First-principles data

amorphous InGaZnO$_{4}$ surface at a coverage of 6.9 OH per nm², O atom (in CH3O; bonded to C, and to Ga of the surface; accepting an H bond from O) of reacted MeOH (split into CH3O (on Ga) and H (on O)), adsorbed at an areal density of 0.86/nm² by r2SCAN ΔSCF on r2SCAN+rVV10 geometries (remark: its lab check passed, but had no case like this; one small patch, and a learned potential made the glass; the surface is metastable, as it has a lower form; other products may be lower) -> O 1s core ionization energy (relative to the vacuum level of the surface with no adsorbate, calibrated using one experimental peak) 535.98 eV, O 1s chemical shift referenced to the substrate's own O 1s line 1.43 eV, initial-state part of BE(O 1s) − BE(substrate O 1s) 0.01 eV, O 1s final-state shift vs. the substrate line 1.42 eV